Q: What does r2SCAN+U give for KMnF6 [P-1, triclinic]?
A: The conduction-band effective mass 9° off the bc-plane normal is 1.8 m_e and the effective electron mass along a direction 2° from [010] is 3.5 m_e.